Q: What does ωB97M-V//ωB97X-D3(BJ) give for the gas-phase fragmentation GeH3(hmds) → GeH3 + hmds (hmds: bis(trimethylsilyl)amido) (remark: not checked against measurements)?
A: The BDE(0 K) is 3.78 eV.

Task: estimate the CCSD(T)//ωB97X-D3(BJ) result for the removal of one hydrogen atom from a free C2F5CH=CH2 molecule to leave CF3CF2CHCH (parent molecule: 3,3,4,4,4-pentafluoro-1-butene) (remark: not checked against measurements).
Answer: BDE(0 K) 4.79 eV